Q: What does r2SCAN+rVV10 with HSE06 band edges give for P63/mmc BaAgP(0001) on R-3m NaLuS2(0001)?
A: The barrier height for holes going from BaAgP to NaLuS2 is 2.64 eV and the barrier height for electrons going from NaLuS2 to BaAgP is 0.13 eV.